[r²SCAN+rVV10 on r²SCAN geometries] excess Mo atom in non-crystalline TeO2, charge state q = +3, arithmetic mean over cells (remark: not checked against measurements; a learned potential made the glass; a lower path may be missing; a saddle is unconfirmed): E_m (10 Å, from lowest-energy site) = 4.12 eV
[HSE06] Ga_Si substitutional defect near the SiO2/GaN interface, polar-face model, GaN(0001)/a-SiO2, Ga face, interface 1, 3.5 Å into a-SiO2, site coordinated by 4 O (remark: one site in one model; shallow levels aren't counted): q(E_F = E_VBM), GaN = 0.00 e, equilibrium charge state with E_F at the conduction band edge of GaN = -1 e
[PBEsol] Pt solute atom at the [1-10]-axis Σ11 symmetric tilt CSL boundary on the (113) plane of fcc Cu, 1 solute atom per 0.85 nm² (remark: only its sign in r2SCAN was checked against measurements): solute-induced change in the work of separation per solute atom in the Rice-Wang model, solute staying where cleavage leaves it (negative = embrittling) = 0.38 eV
[LAK on r²SCAN geometries] In-Ga-Zn oxide (amorphous, 1:4:1 metal atomic ratio), O atom (bonded to 3 Ga at 1.87 to 1.89 Å), quenched structure 5, no defects (remark: such values missed their lab check; a learned potential made the glass): ¹⁷O QCC (C_Q) = 5.45 MHz
[PBEsol] zirconium oxide (ZrO2) (P2_1/c), baddeleyite-type, a < b < c setting, β = 99°, fully relaxed uniaxial tension in the [010] direction (remark: the same calculation in r2SCAN missed its lab check; the functionals may not fail in the same way): theoretical tensile strength, taken at the first true-stress peak = 25.2 GPa
[r²SCAN+rVV10] bare TiN(100), C atom (bonded to 3 H and C; one of 4 alike) of intact adsorbed Si(OEt)4, coverage 0.86 per nm²: length of the C–H bond = 1.09 Å, bond length d(C-C) = 1.52 Å, vertical position with respect to the top non-H surface atom prior to adsorption = 3.3 Å
[rev-vdW-DF2] reaction AlH2(dmap)* → AlH(dmap)* + H* on Al-terminated Ni2Al3(10-11), dmap: 1-dimethylamino-2-propoxide (remark: this method puts whole depositions too far uphill): reaction energy with each species adsorbed separately = 0.13 eV
[r²SCAN+rVV10] freestanding (100)-oriented cubic fluorite CeO2 (Fm-3m) film 6 cation layers thick, +2% equibiaxial strain, adsorbate-free (remark: this method missed its lab check): Δd_1,2/d_bulk (cation layers counted from the surface, average of both surfaces) = 1.2 %, Δd_2,3/d_bulk (cation layers counted from the surface, average of both surfaces) = 0.5 %, Δd_3,4/d_bulk (cation layers counted from the surface, average of both surfaces) = 0.3 %